In experiments on unstrained ZnS (6H, P63mc), the band gap is 3.84 eV. When 6H-zinc(II) sulfide ((0001) in-plane biaxial strain of -1.5%) is calculated with GLLB-SC, the theoretical smallest direct gap is 3.540 eV. We ran GGA-PBE on monoclinic Fe4Co2PtNi (space group #12) ((001)-plane biaxial strain: +2%, cell clamped out of plane) and found that its mean distance to the nearest neighbour is 2.563 Å, its shortest distance from Co to its first shell of neighbours is 2.568 Å and its longest distance from Co to its first shell of neighbours is 2.665 Å.